{"formula": "RuOsSi3", "sg": "Pbcn, No. 60", "xc": "r2SCAN", "volume [Å³/atom]": 13.9}
{"formula": "LaScP2O2N4", "sg": "C2/c, No. 15", "xc": "HSE06", "volume [Å³/atom]": 11.9}
{"formula": "MnAg2", "sg": "I4/mmm, No. 139", "xc": "r2SCAN", "volume [Å³/atom]": 16.7}
{"formula": "ZrW3O8", "sg": "P3m1, No. 156", "xc": "r2SCAN+U", "volume [Å³/atom]": 11.7}
{"formula": "Fe2Co", "sg": "P4/mmm", "xc": "r2SCAN", "volume [Å³/atom]": 11.4}
{"formula": "Nb3WO5", "sg": "Amm2, No. 38", "xc": "r2SCAN", "volume [Å³/atom]": 12.1}
{"formula": "MgBeC", "sg": "P4/nmm, No. 129", "xc": "r2SCAN+rVV10", "volume [Å³/atom]": 9.0}
{"formula": "ZnIn3N4", "sg": "P-43m, No. 215", "xc": "r2SCAN+rVV10", "volume [Å³/atom]": 14.5}
{"formula": "NbCu", "sg": "P4/nmm, No. 129", "xc": "r2SCAN", "volume [Å³/atom]": 15.2}
{"formula": "Fe2Ga", "sg": "P-3m1, No. 164", "xc": "r2SCAN", "volume [Å³/atom]": 12.4}
{"formula": "Ti2Mo2In", "sg": "I4/mmm, No. 139", "xc": "r2SCAN", "volume [Å³/atom]": 17.0}
{"formula": "Na2MgCd3Al2Te8", "sg": "P1, No. 1", "xc": "HSE06", "volume [Å³/atom]": 34.9}